DFT results

Compound & System & Functional & Remark & Forward energy barrier measured from the nearest reactant-side minimum along the reaction path [eV] & Reverse barrier from the local minimum just after the transition state [eV] \\
\hline
SiCl3F* → SiCl3* + F* reaction on NbSi2(10-12) & - & non-spin-polarized r2SCAN+rVV10//rev-vdW-DF2 in VASP & the same calculation in rev-vdW-DF2 missed its lab check; these minima needn't be the lowest & 0.592 & 0.417 \\
cyclo[CH2CH2CH2CHCH]_ads → cyclo[CH2CH2CHCHCH]_ads + H_ads at the copper (111) surface & - & non-spin-polarized r2SCAN+rVV10//rev-vdW-DF2 in VASP & the same calculation in rev-vdW-DF2 missed its lab check; these minima needn't be the lowest & 1.094 & 0.400 \\
the reaction C2H5* → C2H4* + H* on Mo3Si(110) & - & non-spin-polarized r2SCAN+rVV10//rev-vdW-DF2 in VASP & the same calculation in rev-vdW-DF2 missed its lab check; these minima needn't be the lowest & 1.205 & 0.072 \\
reaction SiN(C(CH3)(NCH3))(CH3)* → Me-amd* + Si* on NiSi(111) & Me-amd: N,N'-dimethylacetamidinate & non-spin-polarized r2SCAN+rVV10//rev-vdW-DF2 in VASP & the same calculation in rev-vdW-DF2 missed its lab check; these minima needn't be the lowest & 0.390 & 0.499 \\
the reaction CF3CHO* → CF3CO* + H* on Ir(111) & - & non-spin-polarized r2SCAN+rVV10//rev-vdW-DF2 in VASP & the same calculation in rev-vdW-DF2 missed its lab check; these minima needn't be the lowest & 0.152 & 0.740 \\
reaction MoO(NH3)* → MoO(NH2)* + H* on β-Mo2N(001) & - & non-spin-polarized r2SCAN+rVV10//rev-vdW-DF2 in VASP & the same calculation in rev-vdW-DF2 missed its lab check; these minima needn't be the lowest & 0.308 & 1.707 \\
the reaction Si2H6* → SiH3SiH2* + H* on δ-Ni2Si(100) & - & non-spin-polarized r2SCAN+rVV10//rev-vdW-DF2 & the same calculation in rev-vdW-DF2 missed its lab check; these minima needn't be the lowest & 0.011 & 0.012 \\
splitting of CHCCHCCH* into co-products CHCCH* and CHC* on the (110) face of molybdenum & - & non-spin-polarized r2SCAN+rVV10//rev-vdW-DF2 in VASP & the same calculation in rev-vdW-DF2 missed its lab check; these minima needn't be the lowest & 0.918 & 0.074 \\